Within PBE0-D3(BJ), the gas-phase reaction Zr(NMe2)(OMe)3 → Zr(OMe)3 + NMe2 is found to have a Zr-N distance to the leaving ligand in the reactant of 2.045 Å, a total Wiberg-Mayer bond order to the leaving ligand of 0.93, a relaxed force constant of the bond that breaks of 289 N/m, a Bader charge on the leaving ligand in the reactant of -0.59 e and an electronic dissociation energy to unrelaxed fragments of 375 kJ/mol.

the gas-phase reaction Zr(NMe2)3(OEt) → Zr(NMe2)2(OEt) + NMe2 was studied in PBE0-D3(BJ), where its Zr-N distance to the leaving ligand in the reactant equals 2.048 Å, its total Wiberg-Mayer bond order to the leaving ligand equals 0.95, its relaxed force constant of the bond that breaks equals 280 N/m, its Bader charge on the leaving ligand in the reactant equals -0.59 e and its electronic dissociation energy to unrelaxed fragments equals 387 kJ/mol.

the gas-phase reaction ZrMe(NMe2)3 → ZrMe(NMe2)2 + NMe2 was studied in PBE0-D3(BJ), where its Zr-N distance to the leaving ligand in the reactant equals 2.035 Å, its total Wiberg-Mayer bond order to the leaving ligand equals 1.00, its relaxed force constant of the bond that breaks equals 289 N/m, its Bader charge on the leaving ligand in the reactant equals -0.58 e and its electronic dissociation energy to unrelaxed fragments equals 402 kJ/mol.

Within PBE0-D3(BJ), the gas-phase reaction Zr(OMe)4(py) → Zr(OMe)4 + pyridine (py: pyridine) is found to have a Zr-N distance to the leaving ligand in the reactant of 2.492 Å, a total Wiberg-Mayer bond order to the leaving ligand of 0.25, a relaxed force constant of the bond that breaks of 64 N/m, a Bader charge on the leaving ligand in the reactant of 0.05 e and an electronic dissociation energy to unrelaxed fragments of 97 kJ/mol.

Within PBE0-D3(BJ), the gas-phase reaction ZrCl3(NSi2H6) → ZrCl3 + NSi2H6 (NSi2H6: disilylamido) is found to have a Zr-N distance to the leaving ligand in the reactant of 2.004 Å, a total Wiberg-Mayer bond order to the leaving ligand of 1.03, a relaxed force constant of the bond that breaks of 262 N/m, a Bader charge on the leaving ligand in the reactant of -0.51 e and an electronic dissociation energy to unrelaxed fragments of 483 kJ/mol.

the gas-phase reaction ZrCp2(NEtMe)2 → ZrCp2(NEtMe) + NEtMe was studied in PBE0-D3(BJ), where its Zr-N distance to the leaving ligand in the reactant equals 2.089 Å, its total Wiberg-Mayer bond order to the leaving ligand equals 0.92, its relaxed force constant of the bond that breaks equals 233 N/m, its Bader charge on the leaving ligand in the reactant equals -0.58 e and its electronic dissociation energy to unrelaxed fragments equals 339 kJ/mol.

the gas-phase reaction Zr(NMe2)4(NCMe) → Zr(NMe2)4 + MeCN (NCMe: acetonitrile) was studied in PBE0-D3(BJ), where its Zr-N distance to the leaving ligand in the reactant equals 2.524 Å, its total Wiberg-Mayer bond order to the leaving ligand equals 0.22, its relaxed force constant of the bond that breaks equals 38 N/m, its Bader charge on the leaving ligand in the reactant equals 0.01 e and its electronic dissociation energy to unrelaxed fragments equals 54 kJ/mol.